Formula	Case	Theory	Remark	log10(r(Ru(0001))/r(H-terminated Si₃N₄)) at 150 °C	log10(r(Ru(0001))/r(H-terminated Si₃N₄)) at 250 °C	log10(r(Ru(0001))/r(H-terminated Si₃N₄)) at 350 °C
bare Ru(0001) versus β-Si3N4(0001) with 6.0 Si-H and 6.0 NH per nm²	initial uptake of tricarbonyl(trimethylenemethane)ruthenium with no inhibitor, precursor gas at 10 Pa	transition-state theory on rev-vdW-DF2//r2SCAN+rVV10 (no better than guessing on published processes)	this method missed its lab check on sticking probabilities; first steps on ideal surfaces, not a film's selectivity; this approach missed its lab check on selectivity; uptake on H-terminated Si3N4 is rough; uptake on Ru(0001) may be too high	20.8	17.9	15.9